DFT results

Task: estimate the r2SCAN meta-GGA result for the (100) surface plane of LaPdAuGe2 (lanthanum palladium gold germanide) (P4/nmm, no. 129) (8.8 Å film).
Answer: density of electronic states g(E) within roughly 0.2 eV on either side of the Fermi level 0.617 states/eV per atom

Q: What does r2SCAN+SOC give for a (101)-oriented AuCu I surface (11.1 Å film)?
A: The density of electronic states g(E) within roughly 0.2 eV on either side of the Fermi level is 0.303 states/eV per atom.

Q: What does GGA-PBEsol give for a (10-11)-oriented film of Ti2Ta intermetallic (about 9 Å thick, with Zr for the outermost Ti)?
A: The density of electronic states g(E) within roughly 0.2 eV on either side of the Fermi level is 1.553 states/eV per atom.

Q: What does r2SCAN+rVV10 give for a 2D slab of TiCo2Se3 (titanium cobalt selenide) (P2_1/m, no. 11) (1 layer) (remark: doubtful)?
A: The density of electronic states g(E) within roughly 0.2 eV on either side of the Fermi level is 0.339 states/eV per atom.

Task: estimate the DFT-LDA result for HfNbAg intermetallic (P4/nmm, no. 129).
Answer: density of electronic states g(E) within roughly 0.2 eV on either side of the Fermi level 0.804 states/eV per atom

Q: What does MS0 give for the (100) surface of BaAuSn (Imm2) (9.9 Å film)?
A: The density of electronic states g(E) within roughly 0.2 eV on either side of the Fermi level is 0.342 states/eV per atom.

Q: What does BEEF-vdW give for the (110) surface of Ca4In2O (I41/amd) (8.6 Å film)?
A: The density of electronic states g(E) within roughly 0.2 eV on either side of the Fermi level is 0.514 states/eV per atom.

Task: estimate the DFT-LDA result for a (0001)-oriented film of NbCo3 intermetallic (about 14 Å thick, with Ir for the outermost Co).
Answer: density of electronic states g(E) within roughly 0.2 eV on either side of the Fermi level 1.036 states/eV per atom

Q: What does r2SCAN meta-GGA give for the (110) surface plane of Ca5AuZn4 intermetallic (P4/mmm, no. 123) (7.6 Å film)?
A: The density of electronic states g(E) within roughly 0.2 eV on either side of the Fermi level is 0.736 states/eV per atom.

Task: estimate the r2SCAN+rVV10 result for the (110) surface plane of Pd2NiAu intermetallic (P4/mmm, no. 123) (5.9 Å film).
Answer: density of electronic states g(E) within roughly 0.2 eV on either side of the Fermi level 0.557 states/eV per atom, DOS spin polarization near E_F -58.33 % and largest on-site spin moment 1.314 μ_B

Q: What does r2SCAN+rVV10 give for the (11-20) surface plane of CoNi3Cu2 intermetallic (P3m1, no. 156) (3.7 Å film)?
A: The density of electronic states g(E) within roughly 0.2 eV on either side of the Fermi level is 0.756 states/eV per atom, the DOS spin polarization near E_F is -59.99 % and the largest on-site spin moment is 2.120 μ_B.

Task: estimate the SCAN result for the (11-20) surface plane of ScAgSn intermetallic (P-6m2, no. 187) (4.7 Å film).
Answer: density of electronic states g(E) within roughly 0.2 eV on either side of the Fermi level 0.934 states/eV per atom

Task: estimate the HSE06 hybrid DFT result for the (10-10) surface plane of Sc4PtCu2Ga intermetallic (R-3m, no. 166) (4.0 Å film).
Answer: density of electronic states g(E) within roughly 0.2 eV on either side of the Fermi level 0.722 states/eV per atom

Q: What does optB88-vdW give for the (110) surface plane of ScZr3Cu4 intermetallic (P4/mmm, no. 123) (11.3 Å film)?
A: The density of electronic states g(E) within roughly 0.2 eV on either side of the Fermi level is 1.162 states/eV per atom.

Q: What does HISS give for the (10-11) surface plane of PtPd2Te6 (platinum palladium telluride) (R-3, no. 148) (11.3 Å film)?
A: The density of electronic states g(E) within roughly 0.2 eV on either side of the Fermi level is 0.281 states/eV per atom.

Task: estimate the HSE06 hybrid DFT result for Hf2NiGeSi (C2/m, no. 12).
Answer: density of electronic states g(E) within roughly 0.2 eV on either side of the Fermi level 0.386 states/eV per atom